{"compound": "Cs2HfBrI5", "space_group": "I4mm", "method": "PBEsol", "formation energy [eV per atom]": -1.53}
{"compound": "KBa2TaO5", "space_group": "Immm", "method": "LDA", "remark": "doubtful: it includes the strain energy of another functional's geometry", "formation energy [eV per atom]": -2.96}
{"compound": "Zr4IrCu", "space_group": "Cmmm", "method": "PBEsol", "formation energy [eV per atom]": -0.40}
{"compound": "BeHg2Se2Te", "space_group": "Imm2", "method": "r²SCAN", "formation energy [eV per atom]": -0.38}
{"compound": "RbMg3ZnPAs2", "space_group": "Pmm2", "method": "r²SCAN", "formation energy [eV per atom]": -0.71}
{"compound": "LaIr2B2", "space_group": "Fddd", "method": "SevenNet-l3i5 (machine-learned potential)", "formation energy [eV per atom]": -0.76}
{"compound": "YAlO2S", "space_group": "P4mm", "method": "LDA", "formation energy [eV per atom]": -3.10}
{"compound": "Sr3Li2Mg2P4", "space_group": "P-3m1", "method": "r²SCAN+SOC", "formation energy [eV per atom]": -1.16}
{"compound": "Ti2RuMoC4", "space_group": "P2/m", "method": "AM05", "remark": "doubtful: it includes the strain energy of another functional's geometry", "formation energy [eV per atom]": -0.26}
{"compound": "zinc aluminum selenide (ZnAl2Se4)", "space_group": "I-42m", "method": "r²SCAN", "formation energy [eV per atom]": -0.98}
{"compound": "NbTiCN", "space_group": "R3m", "method": "PET-OMat-S (machine-learned potential)", "formation energy [eV per atom]": -1.07}
{"compound": "In2SnSTe2", "space_group": "P3m1", "method": "r²SCAN", "formation energy [eV per atom]": -0.36}
{"compound": "W3Ru", "space_group": "Pm-3m", "method": "AM05", "formation energy [eV per atom]": 0.27}
{"compound": "ZnLuGaSe2STe", "space_group": "P1", "method": "PET-MAD-S 1.6 (machine-learned potential)", "formation energy [eV per atom]": -1.04}
{"compound": "Mg2EuAs2", "space_group": "P-3m1", "method": "PET-OMat-S (machine-learned potential)", "formation energy [eV per atom]": -0.97}
{"compound": "HgInPSe", "space_group": "R3m", "method": "PBEsol", "formation energy [eV per atom]": -0.22}